{"compound": "near-interface C_O in a-SiO2/a-InGaZnO4 (model 2)", "system": "2.0 Å into the amorphous InGaZnO4 from interface 1", "method": "TASK", "remark": "one site in one model; a metastable level in HSE06; the glass itself may hold the carrier; a nearby site is lower; a lower state of another sort isn't counted; includes a wider rearrangement of the stack; an unsure charge correction; the same calculation in HSE06 missed its lab check", "+3/+2 trap level above the valence band edge of amorphous InGaZnO4 [eV]": 2.20}
{"compound": "interstitial H near the a-Al2O3/a-InGaZnO4 interface", "system": "0.1 Å into the amorphous Al2O3 from interface 2, bonded to 1 O at charge +1, bonded to 1 Ga at charge -1", "method": "TASK", "remark": "one site in one model; one charge is only metastable; its depth differs with its charge; the same calculation in HSE06 missed its lab check", "+1/-1 trap level above the valence band edge of amorphous InGaZnO4 [eV]": 3.36}